Benchmark for CsIO3 (P21/m)

Density
- calculated, r²SCANh: 4.34 g/cm³
- lab: 4.83 g/cm³ (monoclinic)